Calculations on Ti5Ir6Cu in Immm with HSEsol yield an electronic density of states near the Fermi level (within about 0.4 eV) of 0.386 states/eV per atom.
With PBEsol, we obtain for Hf5Zr3N8 in P2/m (-2.25% biaxial strain in the (001) plane) an electronic density of states near the Fermi level (within about 0.4 eV) of 0.276 states/eV per atom, an elastic strain energy of 18.98 meV/atom and an average of the two in-plane principal stresses (tension taken as positive) of -11.76 GPa.
Calculations on Ti6O in P-31c (+1.2% biaxial strain in the (10-10) plane) with PBEsol yield an electronic density of states near the Fermi level (within about 0.4 eV) of 0.859 states/eV per atom, an elastic strain energy of 1.997 meV/atom and an average of the two in-plane principal stresses (tension taken as positive) of 2.209 GPa.
Calculations on UTcC2 in Pnma (+4.5% shear strain between [001] and [100]) with revTPSS yield an electronic density of states near the Fermi level (within about 0.4 eV) of 1.168 states/eV per atom.
With LAK, we obtain for InB2N2P in P3m1 an electronic density of states near the Fermi level (within about 0.4 eV) of 0.036 states/eV per atom.
Calculations on C20H10N4Se2 in P-1 with rVV10 yield an electronic density of states near the Fermi level (within about 0.4 eV) of 0.065 states/eV per atom.
Calculations on RhPtCa2Si2 in P2_1/m (+1.5% biaxial strain parallel to (001)) with HSE06 yield an electronic density of states near the Fermi level (within about 0.4 eV) of 0.347 states/eV per atom.
Calculations on cubic ScB12 with r2SCAN+SOC yield an electronic density of states near the Fermi level (within about 0.4 eV) of 0.076 states/eV per atom.